r2SCAN+rVV10 run on a shorted capacitor of wurtzite ZnO (0001) between C-ended TaC(111) electrodes, 8 cation planes thick, rock-salt TaC strained to fit the film, abrupt single-domain model, planes counted from the interface that the polarization points away from (remark: not checked against measurements) finished: layer-projected DOS at the Fermi energy, cation layer 7 = 0.0019 per eV per cation, layer-projected DOS at the Fermi energy, cation layer 8 = 0.015 per eV per cation
r2SCAN+rVV10 run on pristine Si(001)(2×1), band of the bend of GeH bonded to three Si (2 modes per cell) at the reacting site after the step GeH4(g) → GeH3* + H* (at neighbouring atoms of two dimers in one row (bare Ge and bare Ge)), 2.4 nm² cell (remark: not checked against measurements; the product may have lower forms) finished: infrared intensity I⊥ (per cell, field perpendicular to the surface plane) = 0.1 km/mol
HISS run on low quartz (SiO₂), F–C defect pair (Fᵢ–C_Si), net spin 0 μB at charge +1 and 1 μB at charge 0 (remark: the same atoms are lower as another defect; it has rearranged away from the named sites) finished: generalized coordinate change ΔQ, charge states +1/0 = 11.75 amu^½ Å, largest single-atom relaxation between charge states +1 and 0 = 1.52 Å
PBEsol ΔSCF on r2SCAN+rVV10 geometries run on pristine Ir(111), surface Ir atom (bonded to H and 9 Ir; level with the adsorbate-free surface's top heavy atom; one of 2 alike) beside reacted SiH2(NEt2)2 (split into C8H20N2Si (on Ir) and 2 × H (on Ir)), coverage 0.63 per nm² (remark: its lab check passed, but had no case like this; other products may be lower) finished: BE(Ir 4f7/2) relative to the Fermi edge with single-line experimental calibration = 60.33 eV, Ir 4f7/2 chemical shift referenced to the substrate's own Ir 4f7/2 line = -0.48 eV
DD-RSH-CAM run on tetragonal MgZnSe₂ in P4̄m2, Sc substitutional on Zn (ScZn), an ordered alloy (remark: a further charge may be stable; this method missed its lab check) finished: highest stable charge state = 1 e, lowest stable defect charge state = 0.00 e
ωB97M-V/SMD//B3LYP-D4 run on intermediate in the aqueous cleavage of the Si-F bond of Si(OH)3-F by OH⁻, 6 further explicit waters, etchant at 1 mol/L, associative path; at this point: adduct finished: Si(central)–F(leaving) Wiberg index = 0.48, IAO charge on the central Si atom = 1.90 e, leaving-fluorine IAO charge = -0.67 e
HSE06 ΔSCF on r2SCAN+rVV10 geometries run on bare AlN(10-10), surface Al atom (bonded to 3 N, and to N of the adsorbate; 0.1 Å above the adsorbate-free surface's top heavy atom; one of 3 alike) beside reacted Hf(NEtMe)4 (split into C9H24HfN3 (on Al and N) and C3H8N (on Al)), coverage 0.59 per nm² (remark: its lab check passed, but had no case like this; other products may be lower) finished: Al 2p3/2 chemical shift referenced to the substrate's own Al 2p3/2 line = 0.45 eV
TASK on r2SCAN geometries run on P-4m2 GaAlAs₂ doped with 1.4×10²¹ cm⁻³ O (6.25% of the As sites), ordered alloy, periodic array of neutral dopants, at the undoped r2SCAN lattice, site symmetry mm2, no spin-orbit coupling (remark: not checked against measurements; another form is close in energy, and other methods may prefer it) finished: total moment μ_tot per dopant = 1 μB, spin magnetic moment at the O site = 0.03 μB, contribution of O's neighbours to the magnetic moment = 0.34 μB